{"compound": "hexagonal vanadium gold carbide (V4AuC3)", "space_group": "P6_3/mmc, no. 194", "system": "gallium on the gold site, 25% Ga doping", "method": "v2-sregTM", "average DOS within approximately ±0.4 eV of the Fermi level [states/eV per atom]": 0.530}
{"compound": "Pd5Al3", "space_group": "P63/mcm", "system": "neutral Al interstitial, 32-atom cell", "method": "GGA-PBEsol", "remark": "doubtful: the average over energy may be far from the value at the Fermi level itself, and can even change the other way", "average DOS within approximately ±0.4 eV of the Fermi level [states/eV per atom]": 0.293}
{"compound": "orthorhombic Co-Pd-Ni compound Co3PdNi4", "space_group": "Pmm2, no. 25", "system": "manganese on the cobalt site (next to 6 Co, 2 Ni and 4 Pd), sublattice concentration 1/12", "method": "GGA-PBEsol", "average DOS within approximately ±0.4 eV of the Fermi level [states/eV per atom]": 1.229, "spin polarization ratio near the Fermi energy [%]": -58.13, "total spin moment per cell [μ_B]": 33.1, "highest spin magnetic moment among all atomic sites [μ_B]": 3.088}
{"compound": "Ti6Pt7Al16", "space_group": "Fm-3m", "system": "Pd substituting for Pt (site 1 of 2), 1 in 7", "method": "LDA", "average DOS within approximately ±0.4 eV of the Fermi level [states/eV per atom]": 0.354}
{"compound": "LaRuAsO", "space_group": "P4/nmm", "system": "Zr substituting for La, 12.5% Zr", "method": "GGA-PBEsol", "average DOS within approximately ±0.4 eV of the Fermi level [states/eV per atom]": 0.261}
{"compound": "Mg2YAg", "space_group": "Cmcm", "system": "Hf substituting for Y, 1 in 8", "method": "HISS", "average DOS within approximately ±0.4 eV of the Fermi level [states/eV per atom]": 0.488}
{"compound": "trigonal cobalt aluminum silicide (Co2AlSi2)", "space_group": "P-3m1, no. 164", "system": "lithium on the cobalt site, sublattice concentration 1/12", "method": "HISS", "average DOS within approximately ±0.4 eV of the Fermi level [states/eV per atom]": 0.179}
{"compound": "monoclinic Cr8BC3", "space_group": "C2, no. 5", "method": "r²SCAN", "average DOS within approximately ±0.4 eV of the Fermi level [states/eV per atom]": 0.725, "E_mix (ref. Cr2B and Cr2C, both Fddd) [meV per atom]": -15.04}
{"compound": "rhombohedral ordered Mg1.5Zn1.5La", "space_group": "R3m, no. 160", "method": "GGA-PBEsol", "average DOS within approximately ±0.4 eV of the Fermi level [states/eV per atom]": 0.454}
{"compound": "orthorhombic palladium sulfide (Pd2S3)", "space_group": "Pmmn, no. 59", "method": "rVV10", "average DOS within approximately ±0.4 eV of the Fermi level [states/eV per atom]": 0.196}
{"compound": "Pd5Bi2", "space_group": "P-1", "system": "neutral Pd-on-Bi antisite (11-fold site), 28-atom cell", "method": "HISS", "average DOS within approximately ±0.4 eV of the Fermi level [states/eV per atom]": 0.355}
{"compound": "tetragonal indium copper manganese sulfide (In2CuMnS4)", "space_group": "I-42m, no. 121", "system": "neutral vacant sulfur site, 32 atoms/cell", "method": "LDA", "average DOS within approximately ±0.4 eV of the Fermi level [states/eV per atom]": 0.206, "spin polarization ratio near the Fermi energy [%]": -16.25, "total spin moment per cell [μ_B]": 18.14, "highest spin magnetic moment among all atomic sites [μ_B]": 4.563}